Calculated properties

Task: estimate the DFT (LDA) result for Mg5S2Se2Te [R3m].
Answer: ΔH_f -1.26 eV per atom

Q: What does Stillinger-Weber (force field) give for CdHgSTe [P3m1, No. 156] (biaxially strained by +1.6% in the (0001) plane)?
A: The volume per atom is 29.7 Å³ per atom.